First-principles data

Formula	System	Theory	Remark	Apparent activation energy relative to the gas-phase reactant [eV]
the reaction (CH3)2NNH2* → N(CH3)2* + NH2* on Ru(0001) precovered with 1.3 hfac per nm²	1.59 nm² cell, hfac: hexafluoroacetylacetonate	rev-vdW-DF2	this method missed its lab check on clean surfaces' barriers; any barrier to entering the layer is left out	-1.91